DFT results

MACE-MPA-0 (machine-learned potential) predicts that MnFe4Co2Pt (I4/mmm) (remark: without LO-TO splitting) has a highest zone-center phonon frequency of 297 cm⁻¹.